First-principles data

PBE run on TbO2 [Fm-3m], on the lattice of PrO2 finished: magnetic moment = 2.33 μB/atom